{"formula": "V2Ru5AlB2", "sg": "P4/mbm", "xc": "r2SCAN", "maximum spin moment within an atomic sphere [Bohr magnetons]": 0.57, "total energy of the lowest non-AM ordering minus that of the lowest AM ordering [meV per magnetic atom]": -6.7}
{"formula": "Mg4Au5Ge", "sg": "P4/mmm", "xc": "r2SCAN", "C11 [GPa]": 108, "C12 [GPa]": 89.3, "C13 [GPa]": 86.6, "C33 [GPa]": 113, "C44 [GPa]": 42.3, "C66 [GPa]": 46.0}
{"formula": "Sr2RhPdBi4", "sg": "Amm2", "xc": "r2SCAN+rVV10", "ε′(633 nm)": -2.4, "ε″(633 nm)": 13}
{"formula": "Nb6NiIr", "sg": "Pm-3", "xc": "r2SCAN", "Nb 4d PDOS at EF (states/eV/Nb atom)": 0.67, "Ni 3d PDOS at EF (states/eV/Ni atom)": 1.15, "Ir 5d PDOS at EF (states/eV/Ir atom)": 0.22}
{"formula": "C8H6Br2CuN2", "sg": "C2/m", "xc": "r2SCAN+rVV10", "abs(CQ) for N [MHz]": 2.90, "highest zero-field quadrupole resonance frequency of the N nuclei [MHz]": 2.45}
{"formula": "Sr2AcPaP4", "sg": "P2/m", "xc": "r2SCAN+rVV10", "calculated minimum direct band gap with spin-orbit coupling [eV]": 0.61}
{"formula": "MgAg8In2", "sg": "C2/m", "xc": "r2SCAN", "C44 [GPa]": 48.6, "C55 [GPa]": 17.1, "C66 [GPa]": 46.7, "C15 [GPa]": -8.1, "C25 [GPa]": 0.9, "C35 [GPa]": 7.1}
{"formula": "Sc4Ni2GaGe4", "sg": "C2/m", "xc": "r2SCAN", "abs(CQ) for Ga [MHz]": 16.3, "highest zero-field quadrupole resonance frequency of the Ga nuclei [MHz]": 8.67}